DFT results

[SevenNet-0+D3(BJ) (machine-learned potential)] SnHfSr2O6 (I4/m, no. 87), ε = +2% along [110], all other strain components zero: strain energy per atom = 4.157 meV per atom, σ_uniaxial (tensile > 0) = 4.796 GPa
[PET-OMat-S (machine-learned potential)] VMoS3Te, two-dimensional (2D) nanosheet, isotropic in-plane strain of -2.4%: strain energy per atom = 13.58 meV per atom, mean normal membrane stress (tension positive) = -2.975 N/m
[PET-MAD-S 1.6 (machine-learned potential)] VScSi2 (Pmn21, no. 31), +1% isotropic strain within the (001) plane: strain energy per atom = 2.636 meV per atom, mean biaxial stress (tension positive) = 2.707 GPa
[PET-MAD-S 1.6 (machine-learned potential)] GaScO3 (Pnma, no. 62), uniaxial [001] strain of +0.75%: strain energy per atom = 0.426 meV per atom, σ_uniaxial (tensile > 0) = 1.846 GPa
[DFT (PBE)] ordered AlP0.5As0.5 (R3m, no. 160), uniaxial [0001] strain of -3%: strain energy per atom = 8.490 meV per atom, σ_uniaxial (tensile > 0) = -4.045 GPa
[DFT (PBE)] Pb4S2SeTe (R3m, no. 160), -3% isotropic strain within the (0001) plane: strain energy per atom = 12.60 meV per atom, mean biaxial stress (tension positive) = -2.295 GPa
[PET-MAD-S 1.6 (machine-learned potential)] Al3CuIrMo3 (P3m1, no. 156), +2% isotropic strain within the (0001) plane: strain energy per atom = 11.86 meV per atom, mean biaxial stress (tension positive) = 5.874 GPa
[PET-MAD-S 1.6 (machine-learned potential)] ordered In0.5Ga0.5P (P3m1, no. 156), +1.2% isotropic strain within the (0001) plane: strain energy per atom = 3.211 meV per atom, mean biaxial stress (tension positive) = 1.833 GPa
[EAM (force field)] Fe4Pt3Pd (Cmmm), -0.5% biaxial strain in the (010) plane: strain energy per atom = 0.574 meV per atom, mean biaxial stress (tension positive) = -1.417 GPa
[PET-OMAD-S (machine-learned potential)] Ta3V (P2/m), -0.8% biaxial strain in the (001) plane: strain energy per atom = 0.684 meV per atom, mean biaxial stress (tension positive) = -0.861 GPa
[MACE-MPA-0 (machine-learned potential)] NbNiAl2 (I-4m2), +2% uniaxial strain along [100], other dimensions held: strain energy per atom = 3.324 meV per atom, σ_uniaxial (tensile > 0) = 3.522 GPa
[PBE+rVV10L] 2H-SnS2 (P-3m1), -1% uniaxial strain along [11-20]: strain energy per atom = 0.833 meV per atom, σ_uniaxial (tensile > 0) = -1.142 GPa
[SevenNet-l3i5 (machine-learned potential)] MoTe2, sheet, +3% uniaxial strain in its plane, at right angles to a shortest lattice vector: strain energy per atom = 4.191 meV per atom, uniaxial stress as force per unit width (positive for tension) = 1.231 N/m
[SevenNet-l3i5 (machine-learned potential)] Ag3In4Sb (Pm), +0.75% shear strain between [100] and [010]: strain energy per atom = 0.042 meV per atom, shearing stress = 0.071 GPa
[PET-OMAD-S+D3(BJ) (machine-learned potential)] WMoS2Te2 (P-6m2), -0.5% uniaxial strain along [0001]: strain energy per atom = 0.148 meV per atom, σ_uniaxial (tensile > 0) = -0.527 GPa
[PET-OMat-S (machine-learned potential)] w-boron nitride (P63mc, no. 186), +1.5% isotropic strain within the (10-10) plane: strain energy per atom = 7.862 meV per atom, mean biaxial stress (tension positive) = 13.66 GPa
[PET-MAD-S 1.6 (machine-learned potential)] NbTaLi2O6 (R-3, no. 148), uniaxial [11-20] strain of +3%: strain energy per atom = 6.219 meV per atom, σ_uniaxial (tensile > 0) = 6.332 GPa
[DFT (PBEsol)] Ba6SiGeO10 (I-42m, no. 121), +0.5% isotropic strain within the (110) plane: strain energy per atom = 0.295 meV per atom, mean biaxial stress (tension positive) = 0.720 GPa
[DFT (PBEsol)] α-gallium oxide (R-3c, no. 167), -3% isotropic strain within the (0001) plane (remark: doubtful): strain energy per atom = 27.96 meV per atom
[rigid-ion Morse (force field)] θ-Al2O3 (C2/m), -3% biaxial strain in the (001) plane: strain energy per atom = 12.70 meV per atom, mean biaxial stress (tension positive) = -6.140 GPa
[MACE-MPA-0 (machine-learned potential)] Ni12Mo2NbTa (Pmm2, no. 25), -0.75% isotropic strain within the (001) plane: strain energy per atom = 1.621 meV per atom, mean biaxial stress (tension positive) = -2.883 GPa
[PBE+D3(BJ)] lanthanum lutetium oxide (P3m1, no. 156), +0.75% isotropic strain within the (0001) plane: strain energy per atom = 1.302 meV per atom, mean biaxial stress (tension positive) = 1.908 GPa
[PET-OMat-S (machine-learned potential)] ordered CdSe0.5Te0.5 (P3m1, no. 156), +3% isotropic strain within the (0001) plane: strain energy per atom = 12.09 meV per atom, mean biaxial stress (tension positive) = 1.904 GPa
[MACE-MPA-0 (machine-learned potential)] CdHgSTe (P3m1), -1.2% uniaxial strain along [0001]: strain energy per atom = 0.698 meV per atom, σ_uniaxial (tensile > 0) = -0.580 GPa